Calculated properties

According to PET-OMat-S (machine-learned potential), CoNi4Ag3 (P4mm) has an average volume per atom of 13.4 Å3/atom.

At the r2SCAN level, D019 Co3W (P63/mmc, no. 194) ((0001)-plane biaxial strain: -2.4%) shows a density of electronic states g(E) within roughly 0.2 eV on either side of the Fermi level of 0.566 states/eV per atom, a spin polarization near E_F of 11.50 % and a maximum spin magnetic moment on a single atom of 0.755 μ_B.

According to SevenNet-l3i5 (machine-learned potential), a freestanding sheet of SSeTi (uniaxially strained in-plane by +4%, normal to a shortest lattice vector, remaining dimensions unchanged) has a minimum optical phonon frequency ω_min at the Γ point (imaginary modes negative) of 96.99 cm^-1.

At the PBEsol+SOC level, TiRu2Pt (P4/mmm) shows a density of electronic states g(E) within roughly 0.2 eV on either side of the Fermi level of 1.032 states/eV per atom.

At the r2SCAN level, a freestanding sheet of GeSe6Sn2 shows a calculated E_gap of 0.69 eV.

According to PBEsol, Ni13Pd3 (P-6m2, no. 187) has a total magnetic moment per atom of 0.57 Bohr magnetons per atom.

At the HSE06 level, Cu2Ga4VZr (P4mm, no. 99) shows an average volume per atom of 15.3 Å3/atom.

According to r2SCAN, Fe2N3NaPb2 (C2/c, no. 15) has a density of electronic states g(E) within roughly 0.4 eV on either side of the Fermi level of 0.443 states/eV per atom.

At the r2SCAN level, GaSiZr6 (P-6m2, no. 187) (in the Ti6GaSi lattice) shows a calculated E_gap of 0.00 eV.

At the HSE03 level, Sc3As2Se (P-3m1) shows a density of electronic states g(E) within roughly 0.2 eV on either side of the Fermi level of 0.248 states/eV per atom.

At the r2SCAN level, Ti2U (Fd-3m, no. 227) shows a minimum optical phonon frequency ω_min at the Γ point (imaginary modes negative) of 62.07 cm^-1.

At the rSCAN level, AgMgScSe3 (Cm, no. 8) shows an electron effective mass of 1.48 m_e.

According to r2SCAN, ordered Mg0.25Cd0.75Te (P-4m2, no. 115) has an incompressibility of 40 GPa.

In the lab, PtS (cooperite (B17), P42/mmc) shows a formation enthalpy of -83.1 kJ/mol (298 K). According to PBEsol, PtS (P63mc) has a ΔE_f of -0.04 eV/atom.

According to HSE06, Cd2S2Te3Zn3 (R3m, no. 160) has a ΔE_f of -0.63 eV/atom.

According to r2SCAN, Ir2Pb7Sn (Cm, no. 8) has a shortest Sn–neighbor distance in the first coordination shell of 2.715 Å and a maximum first-shell Sn–neighbour separation r_max of 2.715 Å.

According to HISS, Cl2F2Ru (Cmmm, no. 65) (in the RuF2Br2 lattice) has a total magnetic moment per atom of 0.40 Bohr magnetons per atom.

At the r2SCAN level, ordered Hg0.25Zn0.75S (P3m1, no. 156) ((0001)-plane biaxial strain: +2%) shows a hole conductivity effective mass (directional harmonic mean) of 0.470 m_e, an E(ε) − E(0) of 6.535 meV per atom and an average in-plane stress (σ_xx + σ_yy)/2 (tensile > 0) of 2.429 GPa.

At the HSE03 level, Nb3MoC4 (R-3m) shows a calculated E_gap of 0.00 eV.

At the r2SCAN level, Au4FeGa2Mn (P4/mmm, no. 123) shows a minimum optical phonon frequency ω_min at the Γ point (imaginary modes negative) of 21.34 cm^-1.

In experiments on Se3Zr (Se3Zr type, P21/m), the optical gap is 1.2 eV (optical absorption). At the HSE06+D3(BJ) level, Se3Zr (Cmcm, no. 63) shows a calculated E_gap of 1.04 eV.

At the mBJ level, AgFRaS (P4/nmm, no. 129) (uniaxially strained by +3% along [001], zero transverse strain) shows a hole conductivity effective mass (directional harmonic mean) of 1.258 m_e.

According to PBEsol, AsHgSb (P3m1, no. 156) has an average volume per atom of 24.7 Å3/atom.

According to HSE06, AlAu4GaLa2Zn2 (C222, no. 21) (sheared by +5.4% between the [100] and [010] axes) has an E(ε) − E(0) of 5.976 meV per atom and a tangential stress of 1.666 GPa.